Simulation summary

Task: estimate the optB88-vdW result for Mn2Fe5Zn intermetallic in I4/mmm (remark: doubtful).
Answer: near-Fermi-level density of states (DOS, window half-width ≈ 0.2 eV) 1.014 states/eV per atom, spin polarisation near the Fermi level -3.43 % and largest local magnetic moment (spin contribution) 2.232 Bohr magnetons

Q: What does HSE06 give for HgGaSe2 in I4/mcm (at 8 GPa)?
A: The near-Fermi-level density of states (DOS, window half-width ≈ 0.2 eV) is 0.324 states/eV per atom.

Task: estimate the LDA result for alpha-Ta2C in P-3m1.
Answer: near-Fermi-level density of states (DOS, window half-width ≈ 0.2 eV) 0.249 states/eV per atom

Task: estimate the PBEsol result for Pb3MgO in Pm-3m (remark: doubtful).
Answer: near-Fermi-level density of states (DOS, window half-width ≈ 0.2 eV) 0.412 states/eV per atom

Task: estimate the LDA result for Heusler TiPd2Al in Fm-3m.
Answer: near-Fermi-level density of states (DOS, window half-width ≈ 0.2 eV) 0.853 states/eV per atom and mean magnitude of the group velocity on the Fermi surface 3.006 10⁵ m/s

Task: estimate the r²SCAN result for RuCo3Al4 intermetallic in P4/mmm.
Answer: near-Fermi-level density of states (DOS, window half-width ≈ 0.2 eV) 0.244 states/eV per atom

Task: estimate the vdW-DF3-opt1 result for the lanthanum copper germanide LaCuGe in P-6m2 ((0001) plane strained biaxially by +1.5%).
Answer: near-Fermi-level density of states (DOS, window half-width ≈ 0.2 eV) 0.617 states/eV per atom, mean magnitude of the group velocity on the Fermi surface 2.834 10⁵ m/s, energy relative to the unstrained structure 4.738 meV per atom and average of the two in-plane principal stresses (tension taken as positive) 2.662 GPa

Q: What does PBEsol give for LaLu2Co2B2O3 in I4/mmm (using the LaY2Co2B2O3 cell parameters)?
A: The near-Fermi-level density of states (DOS, window half-width ≈ 0.2 eV) is 0.290 states/eV per atom.

Task: estimate the OFR2 result for Fe3CoMn2 intermetallic in C2/m ((001) plane strained biaxially by +1.6%) (remark: doubtful).
Answer: near-Fermi-level density of states (DOS, window half-width ≈ 0.2 eV) 0.957 states/eV per atom, spin polarisation near the Fermi level 7.61 % and largest local magnetic moment (spin contribution) 2.129 Bohr magnetons

Q: What does LDA give for the strontium copper oxide SrCu2O3 in Cmmm?
A: The near-Fermi-level density of states (DOS, window half-width ≈ 0.2 eV) is 0.306 states/eV per atom.

Task: estimate the HSE06 result for HfSc2Pt2Ag3 intermetallic in Amm2 (at a pressure of 5 GPa).
Answer: near-Fermi-level density of states (DOS, window half-width ≈ 0.2 eV) 0.410 states/eV per atom

Task: estimate the r²SCAN result for Mo5WRu4 in P4/mmm.
Answer: near-Fermi-level density of states (DOS, window half-width ≈ 0.2 eV) 1.222 states/eV per atom

Q: What does r²SCAN give for the thallium iron selenide TlFeSe2 in C2/m (-3% uniaxial deformation along [010], cell otherwise fixed) (remark: not the ground state; doubtful)?
A: The near-Fermi-level density of states (DOS, window half-width ≈ 0.2 eV) is 0.711 states/eV per atom, the energy relative to the unstrained structure is 7.856 meV per atom and the axial stress under uniaxial loading (tensile positive) is -3.481 GPa.

Q: What does r²SCAN give for MoRuCo intermetallic in Amm2 ((001) plane strained biaxially by -1%)?
A: The near-Fermi-level density of states (DOS, window half-width ≈ 0.2 eV) is 0.880 states/eV per atom, the energy relative to the unstrained structure is 4.506 meV per atom and the average of the two in-plane principal stresses (tension taken as positive) is -5.636 GPa.

Task: estimate the r2SCAN-L result for Lu6PtIn2 intermetallic in P-62m.
Answer: near-Fermi-level density of states (DOS, window half-width ≈ 0.2 eV) 1.122 states/eV per atom

Q: What does r²SCAN give for the hafnium silicide HfSi in P63/mmc?
A: The near-Fermi-level density of states (DOS, window half-width ≈ 0.2 eV) is 0.157 states/eV per atom, the mean magnitude of the group velocity on the Fermi surface is 4.777 10⁵ m/s, the Hill shear modulus is 23.43 GPa, the E_VRH is 64.92 GPa, the total-energy difference E − E_Pnma is 651.6 meV per atom and the Poisson's ratio (Voigt–Reuss–Hill average) is 0.385.

Q: What does TM give for α-ThSi2-type LaSi2 in I41/amd?
A: The near-Fermi-level density of states (DOS, window half-width ≈ 0.2 eV) is 0.504 states/eV per atom.

Task: estimate the HSE06 result for the cobalt germanide CoGe in F-43m.
Answer: near-Fermi-level density of states (DOS, window half-width ≈ 0.2 eV) 0.377 states/eV per atom and mean magnitude of the group velocity on the Fermi surface 7.335 10⁵ m/s

Q: What does LDA give for WNb2Pt intermetallic in Amm2?
A: The near-Fermi-level density of states (DOS, window half-width ≈ 0.2 eV) is 1.018 states/eV per atom.

Task: estimate the GAM result for AgCd6Sn intermetallic in P4/mmm (remark: doubtful).
Answer: near-Fermi-level density of states (DOS, window half-width ≈ 0.2 eV) 0.345 states/eV per atom

Q: What does optB88-vdW give for the titanium tin tantalum sulfide TiSnTaS6 in P3m1?
A: The near-Fermi-level density of states (DOS, window half-width ≈ 0.2 eV) is 0.323 states/eV per atom.

Task: estimate the HSE06 result for the cobalt nickel selenide CoNi2Se4 in C2/m ((010) plane strained biaxially by +0.5%).
Answer: near-Fermi-level density of states (DOS, window half-width ≈ 0.2 eV) 0.353 states/eV per atom

Q: What does r²SCAN give for Pt2NiCuAl6 intermetallic in Amm2?
A: The near-Fermi-level density of states (DOS, window half-width ≈ 0.2 eV) is 0.225 states/eV per atom.

Q: What does PBEsol give for the chromium carbide CrC in I41/amd (using the CrB cell parameters) (remark: doubtful: a control may not isolate what it is meant to, or may not be quite as described)?
A: The near-Fermi-level density of states (DOS, window half-width ≈ 0.2 eV) is 0.975 states/eV per atom, the spin polarisation near the Fermi level is 5.11 % and the largest local magnetic moment (spin contribution) is 0.222 Bohr magnetons.